Calculated properties

Q: What does HSE06-D3(BJ)//r2SCAN+rVV10 give for the reaction O-[C5H13O2Si]* + Hf(MeCp)2Me(OMe) → O-Hf(MeCp)2(OMe)* + [C5H13O2Si]Me* (Hf(MeCp)2Me(OMe) = methoxo(methyl)bis(methylcyclopentadienyl)hafnium) at a full inhibitor layer of trimethoxy(propyl)silane (bound by Si(nPr)(OMe)3 + H* → SiC5H13O2* + CH4O; 2.5 per nm²), less one molecule per cell, on amorphous HfO$_2$ with 6.7 OH per 100 Å² of surface (supercell area of 1.19 nm²) (remark: not checked against measurements; a spectator ligand has slipped on or left its metal; one patch of a glass that a learned potential made)?
A: The reaction energy (from the separated reactants to the adsorbed products) is -0.01 eV.

Q: What does transition-state theory on optB88-vdW//r2SCAN+rVV10 give for (dimethylamino)trimethylsilane adsorbed on Si$_{0.5}$Ge$_{0.5}$(100)-2×1 surface with one hydrogen atom bonded to each end of every dimer (supercell area of 1.22 nm²) (remark: not checked against measurements; one random arrangement of the alloy)?
A: The log10 of the rate constant of molecular desorption in s⁻¹ (150 °C) is 10.7, the log10 of the rate constant of molecular desorption in s⁻¹ (250 °C) is 11.9 and the log10 of the rate constant of molecular desorption in s⁻¹ (350 °C) is 12.7.

Task: estimate the RPBE//rev-vdW-DF2 result for the elementary step CH$_2$CCHCCH* → CH$_2$CCHC* + CH* over (Ni,Si)-terminated NiSi(010) indexed with b < a < c.
Answer: activation barrier from the adsorbed reactant 1.62 eV and energy of the transition state relative to the gas-phase reactant -1.45 eV

Task: estimate the r2SCAN on r2SCAN+rVV10 geometries result for a surface Ti atom (bonded to 6 Si, and to N of the adsorbate; 0.1 Å below the adsorbate-free surface's top heavy atom) beside reacted NO (split into N (on Si and Ti) and O (on Si and Ti)) on bare C54-TiSi2(001) (coverage 0.64 per nm²) (remark: the thin slab distorts; the surface is metastable, as it has a lower form; other products may be lower).
Answer: Bader charge of Ti (ground state) 1.26 e and Bader charge of Ti (with the core hole, counting its charge) 0.87 e

Task: estimate the rev-vdW-DF2 result for the reaction SiH3SiH2* → SiH3* + SiH2* on Mo/Si-terminated tetragonal MoSi2(110).
Answer: Si-Si distance in the transition state (breaking bond) 3.42 Å, magnitude of the transition state's imaginary frequency (rigid slab) 179 cm-1, net Bader charge on the adsorbate in the transition state -0.46 e and zero-point correction to the forward barrier -0.02 eV

Q: What does binary-encounter-Bethe (BEB) theory on Hartree-Fock orbitals with an ωB97M-V threshold give for gaseous Fe(CO)3 (name: tricarbonyliron) (remark: not checked against measurements; Hartree-Fock's electronic state may differ from DFT's)?
A: The electron-impact ionization rate coefficient (Maxwellian electrons, kT = 2 eV) is 4.8e-16 m³/s, the electron-impact ionization rate coefficient (Maxwellian electrons, kT = 3 eV) is 2.5e-15 m³/s, the electron-impact ionization rate coefficient (Maxwellian electrons, kT = 5 eV) is 1.2e-14 m³/s and the electron-impact ionization rate coefficient (Maxwellian electrons, kT = 10 eV) is 6e-14 m³/s.

Q: What does PBEsol + non-self-consistent spin-orbit coupling on rescaled r2SCAN geometries give for NbP (space group I41md) (remark: not checked against measurements)?
A: The bulk ballistic conductance per area at 300 K (along [11-1]) is 0.0353 ×10¹⁵ S/m².

Task: estimate the r2SCAN ΔSCF on r2SCAN+rVV10 geometries result for an O atom (in CO; bonded to C) of reacted COS (split into CO (on Ni) and S (on Al and Ni)) on pristine NiAl (110) facet (coverage 1.08 × 10¹⁴ cm⁻²) (remark: its lab check passed, but had no case like this; other products may be lower).
Answer: core-level O 1s binding energy (from the Fermi level, calibrated to one measured line) 532.38 eV

Q: What does optB88-vdW//r2SCAN+rVV10 give for (cyclopentadienyl)tris(dimethylamido)hafnium adsorbed on a full inhibitor layer of pyrrole (bound by pyrrole → C4H4N* + ½ H2; 4.0 per nm²) on Cu(111) (clean surface) (supercell area of 1.48 nm²) (remark: not checked against measurements)?
A: The molecular adsorption energy (negative if bound) is -1.13 eV.

Task: estimate the ωB97X-D3(BJ) result for gaseous GeCl3(Me-amd) (name: trichloro(N,N'-dimethylacetamidinato)germane).
Answer: Hirshfeld charge on the Ge atom 0.44 e, least positive Hirshfeld charge on one Cl atom -0.21 e, most positive Hirshfeld charge on one Cl atom -0.17 e and Hirshfeld charge on the N,N'-dimethylacetamidinato ligand 0.11 e

Q: What does rev-vdW-DF2//r2SCAN+rVV10 give for the reaction O-H* + HfCl4 → O-HfCl3* + HCl (first ligand exchange) on α-quartz SiO2(10-10) with 7.6 vicinal silanols per nm² (surface supercell of 1.31 nm²) (remark: not checked against measurements)?
A: The adsorption energy before reaction (negative if bound) is -0.78 eV, the reaction energy (from the separated reactants to the separated products) is -0.23 eV, the reaction energy (from the separated reactants to the separated products, at the best site found) is -0.26 eV, the reaction energy (from the separated reactants to the adsorbed products, before desorption) is -0.18 eV and the desorption energy of the gaseous product is -0.05 eV.

Q: What does CCSD(T)//ωB97X-D3(BJ) give for the gas-phase conversion of Ga(C$_2$H$_5$)$_3$ to Ga(C$_2$H$_5$)$_2$Cl via protonolysis by HCl with release of C$_2$H$_6$?
A: The reaction enthalpy at 298 K is -154.1 kJ/mol.

Task: estimate the HSE06-D3//r2SCAN+rVV10 result for SiHMe3 adsorbed on 4H-SiC(0001), with one OH on each top Si atom (undissociated, 1.02 molecules/nm²) (remark: not checked against measurements; an idealized termination).
Answer: adsorption energy (negative if bound) -0.39 eV

Q: What does r2SCAN+rVV10 give for the reaction O-[C6H11]* + HfCl4 → O-HfCl3* + [C6H11]Cl at a full inhibitor layer of 3-hexyne (bound by hexyne + H* → C6H11*; 2.8 per nm²), less one molecule per cell, on Cu$_2$O(100) with 5.6 bridging OH/nm² (model of native copper oxide) (supercell area of 1.43 nm²) (remark: not checked against measurements; a higher saddle may lie on the way; a surface atom is drawn up, over an unknown barrier; an unconfirmed saddle; other bonds change too)?
A: The transition-state energy (relative to the separated reactants) is 2.19 eV and the activation barrier (from the adsorbed state) is 3.62 eV.

Task: estimate the ωB97M-V without VV10//ωB97X-D3(BJ) result for gaseous GaMe(SMe) (name: (methanethiolato)(methyl)gallium).
Answer: dipole moment 1.29 D

Task: estimate the r2SCAN-D4//ωB97X-D3(BJ) result for dissociative electron attachment to gas-phase FeI(CO)$_2$ yielding I⁻ and Fe(CO)$_2$ (remark: not checked against measurements).
Answer: thermochemical threshold energy at 0 K 0.18 eV